RPBE run on Cu2IrO6 (Pnnm), (100) surface (remark: relaxed again to an a axis 6% longer than its try's) finished: adsorption energy of OH by RPBE = 1.22 eV
RPBE run on Cu2TiTe3 (C2/m), (20-1) surface (remark: relaxed again to a volume 9% larger than its try's) finished: adsorption energy of OH by RPBE = -0.05 eV, adsorption energy of OOH by RPBE = 3.38 eV, adsorption energy of OH less that of OOH by RPBE = -3.426 eV
RPBE run on FeIrO4 (Cmmm, #65), (010) surface plane finished: adsorption energy of OH by RPBE = 1.26 eV
RPBE run on G-phase Mg6Ni16Ge7, (110) surface plane finished: adsorption energy of OH by RPBE = -1.12 eV, adsorption energy of Cl by RPBE = -1.67 eV, adsorption energy of Cl less that of OH by RPBE = -0.548 eV
RPBE run on ordered ZrSb0.5P0.5 (P6_3/mmc, #194), (10-10) surface plane finished: adsorption energy of OH by RPBE = -1.037 eV
RPBE run on Pt5Au4 (I4/mmm, #139), (301) surface plane finished: adsorption energy of OH by RPBE = 0.98 eV, adsorption energy of OOH by RPBE = 4.12 eV, adsorption energy of OH less that of OOH by RPBE = -3.14 eV
RPBE run on MnGa2 (P-1), (1-11) surface, slab: large finished: adsorption energy of OH by RPBE = -0.18 eV, adsorption energy of OOH by RPBE = 3.19 eV, adsorption energy of OH less that of OOH by RPBE = -3.375 eV
RPBE run on Zr7N8 (P-1, #2) finished: adsorption energy of OH by RPBE = -1.18 eV, adsorption energy of OOH by RPBE = 2.10 eV, adsorption energy of OH less that of OOH by RPBE = -3.28 eV
RPBE run on In4GeSb2Te (I-42m, #121) finished: adsorption energy of OH by RPBE = 0.43 eV, adsorption energy of H less that of OH by RPBE = 0.04 eV
RPBE run on ZrNiSi (Pnma, #62), (010) surface plane finished: adsorption energy of OH by RPBE = -1.78 eV
RPBE run on TiAlSi (Cmcm, #63), (131) surface plane, slab: large finished: adsorption energy of OH by RPBE = -1.254 eV
RPBE run on C54 TiSi2 (Fddd, #70), slab: large (remark: −1.18 eV on another face) finished: adsorption energy of OH by RPBE = -0.53 eV
RPBE run on CsCl-type AgZn, (110) surface plane (remark: relaxed again to a volume 8% larger than its try's) finished: adsorption energy of OH by RPBE = 0.17 eV, adsorption energy of Cl by RPBE = -0.58 eV, adsorption energy of Cl less that of OH by RPBE = -0.743 eV
RPBE run on Ba3Ga4O9 (P-1, #2), (100) surface plane, slab: large finished: adsorption energy of OH by RPBE = 1.08 eV
RPBE run on YPt2Zn9 (I41/amd), (110) surface finished: adsorption energy of OH by RPBE = -1.29 eV, adsorption energy of Cl by RPBE = -1.86 eV, adsorption energy of Cl less that of OH by RPBE = -0.569 eV
RPBE run on Ruddlesden-Popper Sr3Fe2O6, (001) surface plane, slab: large finished: adsorption energy of OH by RPBE = 0.61 eV
RPBE run on BaCu4As3 (P4/mmm, #123), (102) surface plane finished: adsorption energy of OH by RPBE = -0.30 eV, adsorption energy of OOH by RPBE = 2.85 eV, adsorption energy of OH less that of OOH by RPBE = -3.153 eV
RPBE run on BaCaNi3Ge2 (Pmma), (001) surface finished: adsorption energy of OH by RPBE = -2.03 eV, adsorption energy of Cl by RPBE = -2.96 eV, adsorption energy of Cl less that of OH by RPBE = -0.929 eV
RPBE run on Mn4FeGa (C2/m, #12), (001) surface plane (remark: relaxed again to a c axis 8% shorter than its try's) finished: adsorption energy of OH by RPBE = -1.00 eV, adsorption energy of OOH by RPBE = 3.15 eV, adsorption energy of OH less that of OOH by RPBE = -4.148 eV
RPBE run on ZnAl (R-3m, #166), (0001) surface plane (remark: relaxed again to a volume 9% larger than its try's) finished: adsorption energy of OH by RPBE = 0.05 eV, adsorption energy of OOH by RPBE = 3.44 eV, adsorption energy of OH less that of OOH by RPBE = -3.388 eV
RPBE run on MgGa5O8 (F-43m, #216), (111) surface plane finished: adsorption energy of OH by RPBE = 0.28 eV
RPBE run on Sc9As5O5 (P4/n), (001) surface finished: adsorption energy of OH by RPBE = -1.73 eV
RPBE run on Cu3AsSe3S (Cm, #8) finished: adsorption energy of OH by RPBE = 0.60 eV, adsorption energy of OOH by RPBE = 4.07 eV, adsorption energy of OH less that of OOH by RPBE = -3.47 eV
RPBE run on Hf5Co2Te2 (Cmcm, #63), (001) surface plane, slab: large finished: adsorption energy of OH by RPBE = -1.66 eV